First-principles data

* bilayer of WSiGeN4 (N-Ge-N-W-N-Si-N from the bottom) on WSi2N4 in AbBcBbA BaAcAaB stacking, sites labeled bottom to top, uppercase for anions and lowercase for cations, strained to the same lattice parameter: HSE06-D3(BJ) on r2SCAN+rVV10 geometries (remark: not checked against measurements) electrostatic potential difference (vacuum above minus vacuum below) 630.5 mV
* bare MgO(100), ligand transfer O* + COF2 → O-COF* + F*, which hands F to a top Mg atom (originally bonded to 5 O), 1.41 nm² cell: r2SCAN+rVV10 (remark: not checked against measurements; a lower path may exist; the saddle may be that of another motion) activation energy from the adsorbed state 0.72 eV, apparent activation barrier relative to the separated reactants -0.80 eV, reverse reaction barrier 0.01 eV
* the reaction Si2H6* → SiH3SiH2* + H* on Si-terminated TaSi2(10-12) precovered with 7.9 CH3 per nm², 1.53 nm² cell: rev-vdW-DF2 (remark: this method missed its lab check on clean surfaces' barriers; the surface itself rearranges; the layer rearranges into a higher form than its reference, and a lower one may exist; an adsorbed state may be short-lived; the layer has a lower arrangement that the search missed; the barrier may be too low, as DFT didn't follow the whole path) activation energy of the reverse reaction from the separately adsorbed products 1.43 eV
* interstitial O in amorphous In-Ga-Zn oxide (In:Ga:Zn = 4:2:3), at a site where it rests at charge 0 as a peroxide ion, with O bonded to In at 2.14 Å, In at 2.25 Å, In at 2.34 Å, and O bonded to In at 2.15 Å, Fermi level at the conduction band minimum, against ½O2: DFT (r2SCAN) (remark: a learned potential made the glass; not checked against measurements, and a related check on crystals missed; one site in one model) charged-state formation energy (q = 0) 0.77 eV
* hydrogen interstitial (H_i) in the vicinity of the bixbyite In$_{2}$O$_{3}$(001)–amorphous Al$_{2}$O$_{3}$ interface, 1.3 Å on the In$_{2}$O$_{3}$ (bixbyite) side of interface 2, bonded to 1 oxygen at charge +1 but to 1 indium at charge -1: hybrid DFT (HSE06) (remark: one site in one model; shallow levels aren't counted) most stable charge state from the valence-band maximum to the conduction-band minimum of bixbyite In$_{2}$O$_{3}$ 1 e
* manganese at the coincidence-lattice interface of iridium (111) with the nitrogen-terminated (111) face of TiN, 1 solute per 1.02 nm², 16:13 surface unit cell match, twist angle 13.9°, TiN strain 0.8% and 0.8%: DFT (r2SCAN) (remark: not checked against measurements; an idealized interface, with no sites tried inside the TiN) surface segregation energy, substitutional solute in bulk Ir to the TiN fracture surface, negative if bound -0.45 eV
* RuSi (ruthenium monosilicide) (space group Pm$\bar{3}$m), helium trapped by the silicon vacancy: DFT (r2SCAN) (remark: not checked against measurements) log10 of the vacancy concentration per host atom required to trap 50% of the He at 100 °C -61.1, log10 of the vacancy concentration per host atom required to trap 50% of the He at 400 °C -33.7, log10 of the vacancy concentration per host atom required to trap 50% of the He at 800 °C -21.0
* Ti$_{3}$AlC(001)/m-HfO$_{2}$(001)/Ti$_{3}$AlC(001) MIM structure, O atom (bonded to 2 Hf at 1.97 to 2.04 Å and 1 La at 2.41 Å; bonded to the added La; 2.7 Å into the monoclinic HfO2(001) from the electrode's outer plane) at La on Ti's site (0.5 Å outside the electrode's outer plane) in a stack: r2SCAN ΔSCF (remark: atoms' shifts narrowly missed their lab check; one small model of the interface; atoms move off their sites; the stack's own moments are left out) O 1s BE shift vs. the same atom without the defect -0.24 eV